Calculated properties

HSE06 run on zinc manganese oxide Zn2MnO3 (space group Cmc2_1) finished: computed Eg^dir = 1.99 eV
PBE run on Os2B3 (space group P63/mmc) finished: average volume per atom = 9.7 Å3/atom
r²SCAN0 run on dipotassium tetrafluoroberyllate (K2BeF4) (space group Pnma) finished: computed Eg^dir = 10.81 eV, density = 2.74 g/cm³, decomposition energy ΔEd (compound minus competing phases) = -33 meV atom⁻¹
r2SCAN run on double perovskite CrO6OsSr2 (space group Fm-3m) finished: modulus of elasticity in shear = 105 GPa, elastic modulus = 265 GPa
r2SCAN run on CsRhPb4 (space group I4/mcm) finished: average volume per atom = 34.6 Å3/atom
r2SCAN run on lithium platinum silicide Li2PtSi3 (space group P6_3/mmc) finished: compression modulus = 116 GPa
r²SCAN+rVV10 run on osmium technetium chloride OsTcCl6 (space group P-31m) finished: computed energy gap = 0.13 eV
r²SCAN+rVV10 run on rubidium tin oxide Rb2Sn2O3 (space group I2_13) finished: density = 4.82 g/cm³, decomposition energy ΔEd (compound minus competing phases) = -54 meV atom⁻¹, cohesive energy of the solid = 4.07 eV/atom
r2SCAN run on quaternary Heusler CoFeSiV finished: density = 7.27 g/cm³, decomposition energy ΔEd (compound minus competing phases) = 32 meV atom⁻¹, cohesive energy of the solid = 5.10 eV/atom, total density of states (TDOS) at EF = 0.29 per eV per atom
r²SCAN+U run on triiron tetraoxide (Fe3O4) (space group I4_1/amd) finished: density = 5.02 g/cm³ [expt.: Fe3O4 (Fd-3m): density = 5.18 g/cm³ (298 K)]
r2SCAN run on Al2AsBiO6 (space group R3) finished: enthalpy of formation = -2.30 eV/atom
r2SCAN run on B2O6RbSb (space group Pmn2_1) finished: magnetization M = 0.00 Bohr magnetons per atom